DFT results

DFT-r2SCAN gives In₂AlP₂As (space group I4̄m2) a single-crystal elastic constant C33 of 101.5 GPa, a single-crystal elastic constant C44 of 47.03 GPa, a ν (Hill average) of 0.283, a Vickers hardness (empirical model) of 5.531 GPa, an isotropic aggregate V_P of 5.232 km/s and a polycrystalline shear wave velocity of 2.879 km/s.
PBE+D3(BJ) gives 1T-hafnium diselenide a single-crystal elastic constant C33 of 46.35 GPa, a single-crystal elastic constant C44 of 14.32 GPa and a ν (Hill average) of 0.204.
PBE+D3(BJ) gives GeSSe (space group P3m1) a single-crystal elastic constant C33 of 32.93 GPa.
optB88-vdW gives α-aluminum fluoride (space group R3̄c) (keeping the GaF₃ lattice) a single-crystal elastic constant C33 of 155.5 GPa, a single-crystal elastic constant C44 of 63.87 GPa, a ν (Hill average) of -0.154, an isotropic aggregate V_P of 5.491 km/s, a polycrystalline shear wave velocity of 4.134 km/s and a Debye temperature derived from elastic moduli of 588.4 K.
DFT-PBEsol predicts that rutile hafnium oxide (remark: doubtful) has a single-crystal elastic constant C33 of 473.6 GPa.
PBEsol+D3(BJ) gives wurtzite cadmium telluride (space group P6₃mc) a single-crystal elastic constant C33 of 72.58 GPa, a single-crystal elastic constant C44 of 10.04 GPa, a ν (Hill average) of 0.383, an isotropic aggregate V_P of 3.206 km/s, a polycrystalline shear wave velocity of 1.394 km/s and a Debye temperature derived from elastic moduli of 145.8 K. In experiments on CdTe (cubic, F-43m), the Debye temperature is 160 K. In experiments on CdTe (zincblende, F-43m), the Poisson's ratio is 0.41, the longitudinal speed of sound is 3.35 km/s and the transverse speed of sound is 1.7 km/s (300 K).
DFT-r2SCAN gives gallium phosphate (space group I4̄) (keeping the AlPO₄ lattice) a single-crystal elastic constant C33 of 53.44 GPa, a single-crystal elastic constant C44 of 19.76 GPa, a ν (Hill average) of 0.173, an isotropic aggregate V_P of 4.156 km/s, a polycrystalline shear wave velocity of 2.614 km/s and a Debye temperature derived from elastic moduli of 344.6 K.
PBE+D3(BJ) gives MoOS (space group P4/nmm) a single-crystal elastic constant C33 of 75.21 GPa and a single-crystal elastic constant C44 of 4.28 GPa.
r2SCAN+D3(BJ) predicts that ScSbSe₂Te (space group R3m) has a single-crystal elastic constant C33 of 55.84 GPa, a single-crystal elastic constant C44 of 20.45 GPa and a ν (Hill average) of 0.235.
DFT (LDA) predicts that boron phosphide (space group R3m) has a single-crystal elastic constant C33 of 18.91 GPa, a single-crystal elastic constant C44 of 8.56 GPa and a ν (Hill average) of 0.210. In the lab, BP (F-43m) shows a Poisson's ratio of 0.19.
DFT (LDA) predicts that α-tin monoxide (space group P4/nmm) has a single-crystal elastic constant C33 of 47.09 GPa, a single-crystal elastic constant C44 of 30.85 GPa and a ν (Hill average) of 0.220.
DFT (LDA) gives ZrSSe (space group P3m1) a single-crystal elastic constant C33 of 49.68 GPa and a single-crystal elastic constant C44 of 13.36 GPa.
PBEsol+U predicts that Mg₃Zn₂CdO₆ (space group P31m) has a single-crystal elastic constant C33 of 164.1 GPa, a single-crystal elastic constant C44 of 39.39 GPa, a ν (Hill average) of 0.360, an isotropic aggregate V_P of 6.206 km/s, a polycrystalline shear wave velocity of 2.902 km/s and a Debye temperature derived from elastic moduli of 419.1 K.
DFT-PBEsol gives ordered Ga₀.₅Al₀.₅P (space group P3m1) (keeping the GaAlAs₂ lattice) a single-crystal elastic constant C33 of 126.8 GPa and a single-crystal elastic constant C44 of 37.70 GPa.
DFT-PBE predicts that ordered AlP₀.₅As₀.₅ (space group P4̄m2) has a single-crystal elastic constant C33 of 114.6 GPa, a single-crystal elastic constant C44 of 56.89 GPa, a ν (Hill average) of 0.250, a Vickers hardness (empirical model) of 6.711 GPa, an isotropic aggregate V_P of 6.685 km/s and a polycrystalline shear wave velocity of 3.859 km/s.
rVV10 gives MoNbS₄ (space group P6̄m2) a single-crystal elastic constant C33 of 60.21 GPa, a single-crystal elastic constant C44 of 9.03 GPa and a ν (Hill average) of 0.282.
PBE+D3(BJ) predicts that aluminum sulfide (space group P3̄m1) has a single-crystal elastic constant C33 of 47.08 GPa, a single-crystal elastic constant C44 of 9.14 GPa and a ν (Hill average) of 0.264.
DFT-PBEsol gives ordered ScGa₀.₅Al₀.₅O₃ (space group R3) a single-crystal elastic constant C33 of 302.1 GPa, a single-crystal elastic constant C44 of 89.79 GPa, a ν (Hill average) of 0.300, an isotropic aggregate V_P of 8.530 km/s, a polycrystalline shear wave velocity of 4.562 km/s and a Debye temperature derived from elastic moduli of 696.9 K.
DFT-PBE predicts that ordered W₀.₅Mo₀.₅N (space group P6₃/mmc) has a single-crystal elastic constant C33 of 753.8 GPa, a single-crystal elastic constant C44 of 203.4 GPa, a ν (Hill average) of 0.265, an isotropic aggregate V_P of 7.128 km/s, a polycrystalline shear wave velocity of 4.029 km/s and a Debye temperature derived from elastic moduli of 615.8 K.
DFT-r2SCAN gives In₂GaAs₃ (space group P3m1) (keeping the In₂GaP₃ lattice) a single-crystal elastic constant C33 of 165.1 GPa, a single-crystal elastic constant C44 of 27.19 GPa, a ν (Hill average) of 0.348, an isotropic aggregate V_P of 4.799 km/s, a polycrystalline shear wave velocity of 2.315 km/s and a Debye temperature derived from elastic moduli of 268.9 K.
DFT-PBEsol predicts that KMgSb (space group P4/nmm) has a single-crystal elastic constant C33 of 38.21 GPa, a single-crystal elastic constant C44 of 11.49 GPa, a ν (Hill average) of 0.243, an isotropic aggregate V_P of 3.713 km/s, a polycrystalline shear wave velocity of 2.165 km/s and a Debye temperature derived from elastic moduli of 227.5 K.
GFN1-xTB (tight binding) gives SnSi₁₁ (space group R3) (keeping the GeSi₁₁ lattice) a single-crystal elastic constant C33 of 178.8 GPa and a single-crystal elastic constant C44 of 32.31 GPa.
r2SCAN+D3(BJ) predicts that wurtzite cadmium selenide has a single-crystal elastic constant C33 of 83.56 GPa, a single-crystal elastic constant C44 of 12.37 GPa, a ν (Hill average) of 0.377, an isotropic aggregate V_P of 3.607 km/s, a polycrystalline shear wave velocity of 1.602 km/s and a Debye temperature derived from elastic moduli of 176.4 K. In the lab, it shows a C33 of 83.6 GPa (single crystal, 298 K), a C44 of 13.17 GPa (hexagonal, single crystal, constant electric field), a Poisson's ratio of 0.37, a longitudinal speed of sound of 3.86 km/s (300 K), a transverse speed of sound of 1.54 km/s (single crystal, 300 K, piezoelectrically active shear mode) and a Debye temperature of 181 K.
PBEsol+D3 gives Cd₃SeTe₂ (space group P3m1) a single-crystal elastic constant C33 of 71.64 GPa, a single-crystal elastic constant C44 of 10.32 GPa, a ν (Hill average) of 0.386, an isotropic aggregate V_P of 3.320 km/s, a polycrystalline shear wave velocity of 1.432 km/s and a Debye temperature derived from elastic moduli of 152.8 K.
PBE+D3(BJ) gives Sb₂SSeTe (space group R3m) a single-crystal elastic constant C33 of 49.01 GPa, a single-crystal elastic constant C44 of 31.44 GPa and a ν (Hill average) of 0.240.
DFT-PBEsol gives InAl₂As₃ (space group P3m1) a single-crystal elastic constant C33 of 128.2 GPa and a single-crystal elastic constant C44 of 30.19 GPa.
rev-vdW-DF2 predicts that ordered W₀.₅Mo₀.₅Se₂ (space group P6̄m2) has a single-crystal elastic constant C33 of 50.07 GPa, a single-crystal elastic constant C44 of 16.98 GPa and a ν (Hill average) of 0.207.
PBE+D3(BJ) gives ReSSe (space group P3̄m1) a single-crystal elastic constant C33 of 70.46 GPa, a single-crystal elastic constant C44 of 17.64 GPa and a ν (Hill average) of 0.271.
r2SCAN+D3(BJ) gives ordered InSe₀.₇₅S₀.₂₅ (space group P3m1) a single-crystal elastic constant C33 of 33.99 GPa, a single-crystal elastic constant C44 of 10.24 GPa and a ν (Hill average) of 0.263.
DFT (LDA) gives ordered TiS₀.₅Se₁.₅ (space group P3m1) a single-crystal elastic constant C33 of 56.86 GPa and a single-crystal elastic constant C44 of 20.37 GPa.
DFT-PBE predicts that GeSi3 (space group P-4m2) has a single-crystal elastic constant C33 of 140.8 GPa and a single-crystal elastic constant C44 of 71.43 GPa.
PBE+D3(BJ) gives 1T-HfS2 (space group P-3m1) a single-crystal elastic constant C33 of 43.18 GPa, a single-crystal elastic constant C44 of 12.07 GPa and a ν (Hill average) of 0.209.